DFT results

We ran HSE06 on r2SCAN geometries on an O atom (of a hydroxyl; neighbours Ga at 1.89 Å (which has 4 O), Ga at 1.92 Å (4 O); H at 1.003 Å; 1.0 Å from the defect) at interstitial H (charge -1; as a hydroxyl; nearest metals Ga at 2.3 Å, In at 2.4 Å, Ga at 2.4 Å, Ga at 2.6 Å and In at 3.0 Å) in amorphous InGaZnO₄ (a-InGaZnO₄) (remark: such values missed their lab check; a learned potential made the glass; metals trap two of the electrons, and in HSE06 such forms are almost never as stable as charge +1; includes a lasting rearrangement of the glass) and found that its ¹⁷O quadrupolar coupling constant C_Q is 5.25 MHz and its EFG asymmetry parameter η is 0.62. We ran r2SCAN+rVV10 on SiH₄ adsorbed at the a-HfO₂ surface with an F density of 6.7 per nm² (undissociated, 0.84 molecules/nm²) (remark: one small patch, and a learned potential made the glass; the surface is metastable, as it has a lower form) and found that its shortest H(adsorbate)-Hf(surface) bond length is 2.50 Å and its largest adsorption-induced change in Si-H bond length is 0.014 Å. We ran PBE0-D3(BJ)//ωB97X-D3(BJ) on electron-impact ion-pair formation from gas-phase GeH₃(NCO) giving GeH₂(NCO)⁺ and H⁻ (remark: not checked against measurements) and found that its thermochemical threshold at 0 K is 10.62 eV. We ran scalar-relativistic PBE0 on an isolated He⁰–I⁰ atom pair (CM-frame energies, classical scattering off the repulsive wall of the lowest electronic state found) (remark: not checked against measurements) and found that its MTCS at 100 eV is 1.90 Å², its MTCS at 300 eV is 0.957 Å², its MTCS at 1000 eV is 0.378 Å² and its MTCS at 3000 eV is 0.141 Å². We ran r2SCAN-D4//ωB97X-D3(BJ) on the P + Br dissociation channel of the isolated PBr molecule (remark: not checked against measurements) and found that its bond dissociation energy (BDE) at 0 K is 2.95 eV. We ran a mean-field microkinetic model on RPBE//rev-vdW-DF2 (worse than guessing on published processes) on the Ru(tmm)(CO)₃/H₂ thermal ALD process for Ru on Ru(10-15) (doses: 10 Pa for 2 s then 100 Pa for 10 s, with 5 s purges, tmm: trimethylenemethane) (remark: this model missed its lab check; every site acts as a step edge in the model; the precursor already loosens a ligand as it lands; the model has no sink for the precursor's carbon, so any that stays limits growth; no growth of Ru, with solid C favoured; that may be false, as this functional puts deposition too far uphill) and found that its net Ru atom uptake per ALD cycle at 400 °C is 0.12 atoms/nm². When the Cuᵢ–C_Si center in low quartz (silicon(IV) oxide) (charge +2, spin 1/2, about C1 symmetry, nucleus: O with 2 Si at 1.67 to 1.68 Å and 1 Cu at 1.94 Å, 1.94 Å from the atom with the most spin) is calculated with r2SCAN on HSE06 geometries, the nuclear quadrupole coupling constant of ¹⁷O is 4.99 MHz and the net spin within the atom's Voronoi cell is 0.025 electrons. When La_B in Al₇BN₈ [Cm] (ordered phase of the alloy) is calculated with DD-RSH-CAM (remark: the carriers may be the host's own), the emission bandwidth at 300 K for electron capture by a center of charge +1 is 0.63 eV. When a free-standing (100) film of 5 cation layers cut from body-centred tetragonal (P42/mnm) AlN (indexing cell: 5.3 × 5.3 × 3.1 Å, adsorbates: none) is calculated with r2SCAN+rVV10 (remark: not checked against measurements), the surface energy (mean of both faces) is 1.94 J m⁻², the E_rel (ref. bulk WZ, P63mc) is 466.1 meV per cation, the energy of the crystal that it was cut from relative to the bulk wurtzite (P63mc) phase is 71.5 meV per cation and the vacuum-level difference ΔE_vac between the two sides (absolute value) is 0.00 eV. When gaseous Mo(PhEt)(CO)2 (name: dicarbonyl(ethylbenzene)molybdenum) is calculated with B2GP-PLYP-D3(BJ)//ωB97X-D3(BJ), the ΔE_elec(triplet − singlet) is 0.59 eV. When the gas-phase proton-transfer reaction SiHCl₃ + HI → SiCl₃I + H₂ is calculated with CCSD(T)//ωB97X-D3(BJ) (remark: the same calculation in ωB97M-V missed its lab check on activation energies; its basis overbinds saddles with such heavy atoms, so the barrier is probably too low), the enthalpic barrier at 298 K from infinitely separated reactants along the singlet reaction path is 191.4 kJ mol⁻¹. When a surface Si atom (bonded to 4 Ni and Si, and to Ti of the adsorbate; 0.2 Å above the adsorbate-free surface's top heavy atom) beside intact adsorbed TiCl4 on clean NiSi(010) (Pnma setting, b the shortest axis) (θ = 0.89 nm⁻²) is calculated with PBEsol ΔSCF on r2SCAN+rVV10 geometries (remark: its lab check passed, but had no case like this; the thin slab distorts; the surface is metastable, as it has a lower form; may be in another magnetic state; at best metastable, as a reacted form is lower), the silicon 2p3/2 electron binding energy below the Fermi level after calibration against a single experimental peak is 98.99 eV and the silicon 2p3/2 core-electron binding energy shift (ΔCEBE) from the same level in the substrate is -0.77 eV.